## reaction Al(CH3CH(CH2)CH3)(iPr-amd)* → Al(CH3CH(CH2)CH3)* + iPr-amd* on Al/Cu-terminated θ-CuAl2(101), iPr-amd: N,N'-diisopropylacetamidinate
rev-vdW-DF2 results
remark: this method puts whole depositions too far uphill
reaction energy with each species adsorbed separately: 0.41 eV

## gallium mononitride, vacancy–manganese complex (V_Ga–Mn_Ga), charge +1, spin 2, about C1 symmetry, nucleus: Ga with 4 N at 1.93 to 1.96 Å, 6.11 Å from the atom with the most spin
PBEsol on HSE06 geometries results
remark: a state with opposed spins is lower; the ground state is unsure; the isotropic part lacks core polarization
A_iso(⁶⁹Ga): -19.4 MHz
axial hyperfine coupling constant b of ⁶⁹Ga (with A∥ = a + 2b): 0.06 MHz

## indiffusion of atomic chlorine at the nickel/silicon-terminated NiSi(111) surface, axes b < a < c, 1.3 Cl atoms/nm², from its most stable site on the surface to that 2.15 to 4.3 Å deep
r2SCAN+rVV10 + harmonic transition-state theory on rescaled rev-vdW-DF2 geometries and vibrations results
remark: not checked against measurements; a whole plane shifted sideways, so it may depend on the slab's size; rough, as the saddle is mainly a motion of other atoms; the saddle leads to a state with a displaced host atom
log₁₀(k/s⁻¹) at 200 °C: -67.1
log₁₀(k/s⁻¹) at 300 °C: -53.3
log₁₀(k/s⁻¹) at 400 °C: -43.6

## (Ca, Hf) co-substituted perovskite SrTiO3 (4 Ca on Sr sites and 4 Hf on Ti sites per 8 formula units), one stress-free quasi-random supercell, space group: P1, pseudocubic axes: a ≤ b ≤ c, single domain, temperature: 0 K, strain: fixed
LDA results
remark: the same calculation in r2SCAN+rVV10 missed its lab check; the perovskite cell's tilts and polarity may come from its cation order; the cell is polar, so this may be a frozen ferroelectric's response; omits the quantum motion that keeps real SrTiO3 non-polar
smallest principal component of the static permittivity tensor: 45.1
intermediate principal static dielectric constant: 50.0
largest principal static dielectric constant: 86.7

## O-substituted NbN(100) (10.3 N per nm² replaced, starting from the bare surface), removal of one surface atom as NO(g), cell area 0.78 nm²
r2SCAN+rVV10 results
remark: not checked against measurements; a rebuilt layer, which a real surface needn't reach; an upper bound; r2SCAN+rVV10's magnetism here may be an artefact
ΔE_rem (minimum over sites found, any ligands supplied by the surface): 9.86 eV

## glassy SiO_x at x = 1.75 (Si40O70 structural model), reaction Si-Si + HCl → Si-Cl + H-Si of one molecule with one Si-Si bond, reaction at one typical bond 2.38 Å long, with 3 O and 1 Si around the attacked silicon and 3 O and 1 Si around the outgoing one, whose remaining bonds lie 107°, 108° and 118° from the reacting bond
r2SCAN on r2SCAN+rVV10 geometries results
remark: barely checked against measurements; the glass is a bond-switching model; other bonds change too; probably about 0.2 eV too low, to judge by coupled cluster on molecules
transition-state energy relative to the gas-phase molecule and pristine glass: 1.75 eV
activation energy relative to the molecule's lowest-energy state next to the bond: 1.56 eV

## α-aluminum(III) oxide [R-3c], magnesium–germanium complex (Mg_Al–Ge_Al), charge -1, spin 1/2, about C3 symmetry, nucleus: Mg with 6 O at 1.95 to 2.11 Å, part of the defect, 2.72 Å from the atom with the most spin
PBEsol on HSE06 geometries results
remark: this charge is never the stable one; the isotropic part lacks core polarization
isotropic part of the ²⁵Mg hyperfine tensor: 0.43 MHz
anisotropic ²⁵Mg hyperfine coupling constant b (A∥ = a + 2b): -0.11 MHz

## intact C-O bond near the SiO2/4H-SiC interface on the (1-100) face, 0.4 Å into the amorphous SiO2 from interface 1, total charge 0, reaction: C-O + H2O → C-OH + H-O
RPBE results
remark: one path at one site in one model; may include a change elsewhere in the stack; the reactants have a lower arrangement; not checked against measurements
initial-state energy relative to the isolated neutral site and gas-phase H2O: 1.25 eV

## the reactant complex of the gas-phase ligand exchange WBr5 + Al(CH3)3 → W(CH3)Br4 + Al(CH3)2Br, doublet
PBE0-D3(BJ)//ωB97X-D3(BJ) results
remark: not checked against measurements; strong spin-orbit coupling is left out
enthalpy relative to the separated reactants at 298 K: -36.9 kJ/mol

## H-terminated Ge(100)-(2×1) (one H per dimer atom), band of the scissor of CH2 bonded to C and N (mixed with the antisymmetric deformation of CH3 bonded to N; one mode per cell) at the reacting site after the step Ge-H* + Hf(NEtMe)4 → Ge-NEtMe* + HfH(NEtMe)3, simulation cell of 1.3 nm²
PBEsol results
remark: not checked against measurements; the product may have lower forms
integrated IR absorption intensity per cell, polarised along the surface normal: 0.0 km/mol

## amorphous indium gallium oxide with an atomic In:Ga ratio of 2:1, O atom (bonded to 3 In at 2.00 to 2.13 Å), undefected host, quenched structure no. 7
LAK on r2SCAN geometries results
remark: such values missed their lab check; a learned potential made the glass
C_Q(¹⁷O): 4.28 MHz

## (0001) surface of ruthenium with every fcc hollow occupied by one hydrogen atom, N atom (in a molecule with no bond to the surface; bonded to 2 C and Si; one of 2 alike) of intact adsorbed SiMe2(NMe2)2, surface coverage 0.99 nm⁻²
r2SCAN ΔSCF on r2SCAN+rVV10 geometries results
remark: not checked against measurements; at best metastable, as a reacted form is lower; the hole is probably overscreened in this small cell
N 1s CLS (reference: N bonded to 2 C and Si in gaseous BDMADMS, adsorbate-free surface WF added): -0.53 eV
final-state (screening) part of the N 1s shift (relative to N bonded to 2 C and Si in gaseous SiMe2(NMe2)2, after adding the adsorbate-free surface's work function): -1.74 eV

## α-quartz silicon(IV) oxide [P3_221], sulfur–gallium complex (S_O–Ga_Si), charge 0, spin 1/2, about C1 symmetry, nucleus: O with 2 Si at 1.61 to 1.62 Å, 3.07 Å from the atom with the most spin
DD-PBE0 on HSE06 geometries results
isotropic part of the ¹⁷O hyperfine tensor: -3.76 MHz
anisotropic ¹⁷O hyperfine coupling constant b (A∥ = a + 2b): -1.37 MHz
¹⁷O quadrupole coupling constant: -5.63 MHz
local spin population from Voronoi analysis: 0.008 electrons

## OH/H-terminated Si(100)-(2×1) (one of each per dimer, all OH on the same side of the dimer row), N atom (bonded to 2 C and Ta; N-C 1.45 Å, N-Ta 2.06 Å; one of 4 alike) of intact adsorbed Ta(NMe2)5, surface coverage 0.85 nm⁻²
r2SCAN ΔSCF on r2SCAN+rVV10 geometries results
remark: not checked against measurements; the surface is metastable, as it has a lower form
N 1s binding energy shift with respect to N bonded to 2 C and Ta in gaseous pentakis(dimethylamido)tantalum, average of 5 such atoms: -0.93 eV
initial-state effect on the N 1s CLBE shift, referenced to N bonded to 2 C and Ta in Ta(NMe2)5 vapor, mean over 5 such atoms: 0.15 eV
ΔEFS, final-state part of the N 1s CLS referenced to N bound to 2 C and Ta in gaseous Ta(N(CH3)2)5, mean of 5 such atoms: -1.08 eV

## amorphous In-Zn oxide (In:Zn = 1:5), Zn atom (neighbours O at 1.85, 1.97, 2.05 and 2.29 Å; nearest metal Zn at 2.67 Å; 2.03 Å from the defect) at an O vacancy (charge +2; the missing O was bonded to 4 Zn; nearest metals Zn at 1.9 Å, Zn at 2.0 Å, Zn at 2.1 Å, Zn at 2.9 Å and Zn at 3.3 Å)
r2SCAN results
remark: such values missed their lab check; a learned potential made the glass; the sign means little, as η is near 1
zinc-67 quadrupolar coupling C_Q: 38.9 MHz
electric field gradient asymmetry parameter: 0.96

## Ir in place of one Si atom 4.1 Å below the Si-terminated NbSi2(10-12) surface
BEEF-vdW on rescaled rev-vdW-DF2 geometries results
remark: the same calculation in rev-vdW-DF2 missed its lab check on pure metals
substitution energy of Ir for Si relative to bulk Ir and bulk Si: 1.46 eV